compound  symmetry  case  functional  result
AgBC4N4  P-43m  -  HSE06 hybrid DFT  calculated smallest direct gap 6.087 eV
ordered BeS0.2Te0.8  R3m  -1% equibiaxial strain in (10-10)  HSE06 hybrid DFT  calculated smallest direct gap 2.678 eV; energy relative to the unstrained cell 1.922 meV/atom; mean in-plane stress, positive in tension -1.510 GPa
Sr2Cu2MgO2S2  I4/mmm  -  MS2  calculated smallest direct gap 1.788 eV
MgS  P42/mnm  -  DSH  calculated smallest direct gap 5.605 eV